Computed values

formula & space group & system & method & remark & result \\
\hline
HfZrO$_{4}$ & Pc & V$_\text{Hf}$, total magnetization (μB): 0 for q = 0, 1 for q = -1 & HISS & the same atoms are lower as another defect; a lower electronic state was found; the carrier changes its orbital on the way; one vibration describes it poorly; the host also self-traps holes; such barriers missed their lab check, and real ones can be far lower & hole capture barrier E$_{b}$ (classical, CCD, initial charge state q = -1) 0.41 eV; Marcus barrier height for hole trapping at the defect with charge -1 0.18 eV \\
amorphous In-Zn mixed oxide with a molar In-to-Zn ratio of 2:1 & - & O atom (neighbours In at 2.06 Å (which has 5 O), In at 2.09 Å (5 O), In at 2.13 Å (5 O)), sample 8, generated by quenching, no defect introduced, smeared by 1 eV, energy axis anchored to the peak position measured for ZnO & LAK with a full core hole on r2SCAN geometries & such values missed their lab check; a learned potential made the glass & leading-edge position of the O K-edge XAS at σ$_{abs}$ = 0.25 Mb 531.44 eV; centroid energy of the O K-edge absorption spectrum between 528 and 548 eV 538.00 eV; O K-edge XANES peak energy (peak 1 of 2) 532.8 eV; hν at the 2nd of 2 O K-edge absorption maxima 534.9 eV \\
alpha-quartz SiO$_{2}$ & - & V$_\text{O}$–C$_\text{O}$, total magnetization (μB): 0 for q = +2, 1 for q = +1 & HSE06 & an unsure charge correction & (+2/+1) charge transition level above the VBM 1.08 eV; (+2/+1) charge transition level below the CBM 6.75 eV \\
β-Ga2O3 & C2/m & Fe on Ga's site next to Li on Ga's site, charge 0, spin 5/2, on the Ga site with 4 O at a mean 1.84 Å and the Ga site with 6 O at a mean 2.00 Å, about C1 symmetry, nucleus: O with 2 Ga at 1.83 to 1.98 Å and 1 Fe at 1.94 Å, 1.94 Å from the atom with the most spin & HSE06 & - & isotropic ¹⁷O HFCC -12.9 MHz; ¹⁷O anisotropic HFCC A$_{aniso}$ (A∥ = A$_{iso}$ + 2A_aniso) -1.89 MHz; nuclear quadrupole coupling constant of ¹⁷O 5.15 MHz; η 0.45; integrated spin magnetization in the atom's Voronoi volume 0.117 electrons; integrated s spin density inside the atomic PAW sphere 0.008 electrons \\
Si(111) slab with Br surface coverage of 7.8 atoms per square nanometre, built from the bare (2×2) surface with adatoms and rest atoms & - & reaction Br(g) → Br(surface), A = 1.53 nm² per surface cell & r2SCAN+rVV10 & this method missed its lab check on metals; a rebuilt layer, which a real surface needn't reach & integral reaction energy at this coverage, averaged from zero coverage -3.51 eV \\
substitutional W on an Ga site near the amorphous HfO$_{2}$/amorphous InGaZnO$_{4}$ interface & - & depth in a-InGaZnO$_{4}$ = 6.1 Å, relative to interface 1 & TASK & one site in one model; shallow levels aren't counted; includes a wider rearrangement of the stack & most stable charge state over the full E$_{F}$ range of the a-InGaZnO$_{4}$ bandgap 3 e \\
aqueous cleavage of the Si-Ge bond of Si(OH)-Ge at a corner of a ten-atom cage cut from silicon and capped with H, as on a (111) face, with Si elsewhere (a cluster model of SiGe) by HF & - & with 3 extra explicit water molecules and 1 M etchant, via an associative route & PBE0-D3(BJ)/SMD//B3LYP-D4 & this method missed its lab check; rough, as its top isn't a saddle; ωB97M-V's barriers for Ge and SiGe are far above those from measured etch rates & Gibbs free energy barrier at 25 °C (largest rise from the reactants or any preceding minimum) 70.4 kJ/mol; log10 of the per-bond transition state theory rate in s⁻¹ at 25 °C in 1 M etchant 0.5 \\
2-atom aluminum cluster supported on monolayer SnS$_{2}$ in the 1T phase & - & non-reacted adsorption configuration & PBEsol & the same calculation in r2SCAN+rVV10 missed its lab check; rests on an intact structure that is metastable against reacting with the surface & energy of the heaped or upright form relative to the flat-lying form 0.83 eV \\
hexagonal Co & P6$_{3}$/mmc & suspended (0001)-oriented film, 3.96 nm in thickness,, 20-atomic-layer-thick film & PBEsol & - & highest atom-resolved magnetic moment 1.69 μB; lowest site magnetic moment (largest moment taken as positive) 1.56 μB; sum of local magnetic moments per 20-atom cell 31.58 μB \\
cubic Ir & Fm$\bar{3}$m & F interstitial at the 60° 1/2⟨110⟩ dislocation, b = 1/2⟨110⟩, line direction ⟨110⟩, slip plane (111), defect spacing of 8.1 Å along the line & PBEsol & - & distance of the lowest-energy site from the dislocation core centre 2.6 Å \\
the aqueous cleavage of the Si-Si bond of SiH2(SiH3)-SiH3 (a cluster model of silicon) by F⁻ & - & 4 further explicit waters, etchant at 1 mol/L, an alternative to the lowest path found, associative path & ωB97M-V/C-PCM//B3LYP-D4 & this method missed its lab check & Gibbs free energy barrier at 25 °C (largest rise from the reactants or any preceding minimum) 112.9 kJ/mol \\
bare Ta(110) surface & - & O atom (bonded to H and C, and to 2 Ta of the surface) of intact adsorbed EtOH, adsorbate coverage of 0.81 per nm² & r2SCAN ΔSCF on r2SCAN+rVV10 geometries & not checked against measurements; at best metastable, as a reacted form is lower & core-level O 1s binding-energy shift (relative to O bonded to H and C in gaseous EtOH, after adding the adsorbate-free surface's work function) -0.13 eV; initial-state part of the O 1s shift (relative to O bonded to H and C in gaseous EtOH, after adding the adsorbate-free surface's work function) 3.70 eV; final-state (screening) part of the O 1s shift (relative to O bonded to H and C in gaseous EtOH, after adding the adsorbate-free surface's work function) -3.83 eV \\
hexagonal TaN & P$\bar{6}$2m & argon trapped by the tantalum vacancy, lowest of the inequivalent Ta sites, Ar coordinated by 3 N and 1 Ta, vacancy formation included, Ar from Ar gas, removed Ta referenced to the pure element & r2SCAN+rVV10 on rescaled r2SCAN geometries & not checked against measurements & solution energy E$_{sol}$ excluding zero-point energy 9.16 eV; solution energy including r2SCAN zero-point energy 9.21 eV \\
•Si≡Si3 defect near the HfSiO$_{4}$/Si(001) interface & - & 0.5 Å into the Si from interface 2, the lower (001) face of Si against HfSiO4, total charge 0, reaction: Si• + HF → Si-F + H & RPBE & one path at one site in one model; the released atom ends up bonded, not free; not checked against measurements & IS energy referenced to the separated reactants, neutral dangling bond and gas-phase HF 0.13 eV; apparent activation energy relative to the separated neutral dangling bond and gas-phase HF 1.27 eV; final-state energy, E$_{FS}$, with the bare neutral dangling bond and HF in the gas phase as the energy zero -0.19 eV \\
beta-Si$_{3}$N$_{4}$ & - & V$_\text{N}$–Hf$_\text{Si}$, N site with 3 Si ligands, mean bond length 1.73 Å, net spin moment 1 μB when the charge is 0 and 0 μB when it is -1 & HSE06 & such values missed their lab check & structural relaxation energy of the q = 0 state from the atomic positions of the q = -1 state 0.75 eV; dimensionless Huang–Rhys coupling constant S for the defect relaxing in charge state 0 from its charge -1 geometry 15; effective phonon energy ħΩ in charge state 0, along the 0/-1 configuration coordinate 41 meV; structural relaxation energy of the q = -1 state from the atomic positions of the q = 0 state 0.76 eV; dimensionless Huang–Rhys coupling constant S for the defect relaxing in charge state -1 from its charge 0 geometry 15; effective phonon energy ħΩ in charge state -1, along the 0/-1 configuration coordinate 43 meV \\
single Pt atom adsorbed on the bare ($\bar{1}$11) surface of monoclinic ZrO$_{2}$ & - & - & rev-vdW-DF2 & the same calculation in r2SCAN+rVV10 missed its lab check on metal adatoms; the adatom is metastable, as it's lower once it enters or rearranges the surface & atomic adsorption energy with respect to the isolated atom (negative means binding) -3.131 eV \\
Si(OH)$_{3}$-NHSiH$_{3}$ + H2O reaction in aqueous solution (Si–N cleavage, silicon nitride cluster model) & - & no additional explicit waters, 1 M etchant, direct pathway without adduct formation & DLPNO-CCSD(T)/CBS//B3LYP-D4 plus ωB97M-V/SMD solvation & this method missed its lab check; the change with temperature is unreliable; ωB97M-V's Si-N barriers are far below those from measured etch rates & log10 of the per-bond transition state theory rate in s⁻¹ at 80 °C in pure H2O -7.3; log10 of the per-bond transition state theory rate in s⁻¹ at 160 °C in pure H2O -4.3 \\
H interstitial near the interface of fully strained Al$_{0.25}$Ga$_{0.75}$As on GaAs(001) & - & 7.0 Å into GaAs from interface 2, bonded to 1 As + 1 Ga at charge +1 and to 1 Ga at charge -1 & r²SCAN & one site in one model; shallow levels aren't counted; its depth differs with its charge & q(E$_{F}$ = E$_{VBM}$), GaAs 1 e; stable charge state at the CBM of GaAs -1 e \\
a-InGaZnO (In:Ga:Zn = 1:3:6) & - & Zn atom (bonded to 4 O at 1.94 to 2.04 Å) (the higher in coupling of 2 such), undefected host, quenched structure no. 6 & r2SCAN with semicore states & such values missed their lab check; a learned potential made the glass & ⁶⁷Zn C_Q 18.3 MHz \\
h-BN & P6$_{3}$/mmc & V$_\text{B}$–C$_\text{N}$, at the measured lattice, charge -1, spin 1/2, about C1 symmetry, nucleus: N with 3 B at 1.44 to 1.47 Å, 2.79 Å from the atom with the most spin & HSE06 & a lower, rearranged state exists & nitrogen-14 hyperfine interaction tensor eigenvalue closest to zero -0.64 MHz; nitrogen-14 hyperfine interaction tensor eigenvalue with the middle absolute value -1.06 MHz; largest-magnitude principal component of the nitrogen-14 hyperfine interaction 3.76 MHz; core-polarization correction to the ¹⁴N Fermi-contact hyperfine coupling -1.55 MHz \\
the aqueous oxidation of the Si-Si bond of Si(SiH3)3-SiH3 (a cluster model of silicon) by ClO⁻ & - & 3 further explicit waters, etchant at 1 mol/L, multistep oxidation & ωB97M-V/SMD//B3LYP-D4 & this method missed its lab check & relative electronic energy of the pre-reactive complex (separated reactants set to zero) -31.7 kJ/mol; electronic energy of the intermediate relative to separated reactants, bond intact -30.5 kJ/mol; electronic energy of the second transition state relative to the separated reactants (Si-O forms, Si-Si breaks and O-Cl breaks) -17.5 kJ/mol; electronic energy change from the isolated reactants to the product complex -508.0 kJ/mol \\
pristine GaN (10$\bar{1}$0) facet & - & surface Ga atom (bonded to H and 3 N; 0.1 Å above the adsorbate-free surface's top heavy atom) beside reacted SiH3(NiPr2) (split into C6H16NSi (on Ga and N) and H (on Ga)), adsorbate coverage of 1.01 per nm² & PBEsol ΔSCF on r2SCAN+rVV10 geometries & its lab check passed, but had no case like this; other products may be lower & Ga 2p3/2 binding energy shift relative to the substrate peak 0.44 eV \\
oxidation of the Ge–Si bond in the SiGe cluster model Ge(OH)$_{3}$-SiH$_{3}$ by HO$_{2}$⁻ in water & - & extra explicit H2O: 3, etchant: 1 mol/L, reaction type: multistep oxidation & r2SCAN-D4/SMD//B3LYP-D4 & this method missed its lab check & G$_{rel}$(TS3) referenced to separated reactants, Ge-O bond making and O-O bond breaking, 25 °C -20.9 kJ/mol \\
amorphous In-Ga-Zn oxide (In:Ga:Zn = 1:2:1) & - & In atom (bonded to 6 O at 2.08 to 2.49 Å), defect-free, quenched sample 7 & LAK on r2SCAN geometries & such values missed their lab check, which had only other elements; a learned potential made the glass; the sign means little, as η is near 1 & C_Q (e²qQ/h) of ¹¹⁵In 309 MHz \\
protonolysis reaction TiCl$_{4}$(g) + HBr(g) → TiBrCl$_{3}$(g) + HCl(g) & - & - & ωB97M-V//ωB97X-D3(BJ) & this method missed its lab check on activation energies & H(TS) − H(separated reactants) at 298 K on the singlet (S = 0) surface 60.4 kJ/mol \\
cubic diamond (C) & - & W$_\text{C}$, charge +1, spin 1/2, about D2d symmetry, nucleus: C with 4 C at 1.52 to 1.55 Å, 3.94 Å from the atom with the most spin, mean of 8 alike & r2SCAN on HSE06 geometries & - & integrated spin magnetization in the atom's Voronoi volume 0.003 electrons \\
4H-SiC & P63mc & Ta on C's site, 4H polytype, quasi-cubic (k) C site, charge +3, Ta relaxed off the site, like an interstitial beside a vacancy, no free-carrier scattering, 1e20 defects/cm³, averaged over directions & PBEsol (partly with r2SCAN force constants) + T-matrix and Boltzmann transport & the same calculation in r2SCAN missed its lab check on dopants that give free carriers; from a small supercell, whose images affect the defect strongly & LTC at room temperature with the defect modelled solely by its mass difference ΔM 127 W m⁻¹ K⁻¹ \\
bare Mo(110) surface & - & Cl atom (bonded to W) of intact adsorbed WOCl4, adsorbate coverage of 0.89 per nm² & r2SCAN on r2SCAN+rVV10 geometries & partly dissociated, with a bond stretched by over 18%; at best metastable, as a reacted form is lower; a charge-transfer final state, so the main line may lie higher & Bader charge of Cl with the core hole (hole charge included) 0.01 e; Bader electrons gained by the adsorbate upon core-hole creation (overestimates the charge transfer) 0.85 \\
cubic Al & Fm$\bar{3}$m & Co diffusion via vacancies, substitutional on the Al site, paired with V_Al & RPBE on r2SCAN geometries & not checked against measurements & activation energy for migration in three dimensions 1.28 eV; peak energy of the highest impurity–vacancy exchange step, measured from the most strongly bound impurity–vacancy pair 1.28 eV; E$_{b}$(solute–vacancy), with E$_{b}$ > 0 for attraction -0.01 eV \\
corundum (Al$_{2}$O$_{3}$) & - & Ag$_\text{Al}$, charge 0, spin 1, about C3 symmetry, nucleus: O with 3 Al at 1.84 to 1.99 Å and 1 Ag at 2.13 Å, 2.13 Å from the atom with the most spin, mean of 3 alike & HSE06 & - & l = 1 component of the spin population in the atom's PAW sphere 0.160 electrons \\
GaP & - & S$_\text{P}$, charge +1, atom: Ga with 3 P at 2.34 Å and 1 S at 2.45 Å, 2.5 Å from the defect & PBEsol ΔSCF on r2SCAN geometries & such values missed their lab check, which had only other elements; one k-point can split like atoms by about 0.3 eV & Ga 2p binding energy shift with respect to the pristine bulk 0.63 eV \\
CdI2-type HfS$_{2}$ & - & N$_\text{i}$ & HSE06 & - & d$_{NN}$(N–S) at q = +1 1.62 Å; d$_{NN}$(N–S) at q = 0 1.65 Å; d$_{NN}$(N–S) at q = -1 1.69 Å \\